crystal & space group & system & theory & remark & (2+/+) defect level above the top of the valence band [eV] & (2−/3−) defect level above the top of the valence band [eV] \\
\hline
gallium aluminum phosphide (Ga$_{3}$AlP$_{4}$) & P-43m, no. 215 & $\mathrm{Pd_{Al}}$ defect, atomically ordered alloy & G0W0@r²SCAN + r²SCAN relaxation energies & less sure for a partly filled d or f shell; a charge may not be stable; not converged with the cell's size; not checked against measurements & 0.15 & 2.29 \\